Simulation summary

Formula, System, Method, Remark, Ru Bader charge (ground state) [e], q_Bader(Ru) with the core hole (hole charge included) [e], Full span of initial-state Ru 3d5/2 XPS shifts within the set of like atoms (highest − lowest) [eV]
bare Ru(0001), "surface Ru atom (bonded to H and 9 Ru, and to Si of the adsorbate; 0.1 Å above the adsorbate-free surface's top heavy atom; one of 3 alike) beside reacted SiH3(NMe2) (split into C2H6NSi (on Ru) and 3 × H (on Ru)), coverage 0.99 per nm²", r2SCAN on r2SCAN+rVV10 geometries, other products may be lower, -0.18, -0.46, 0.09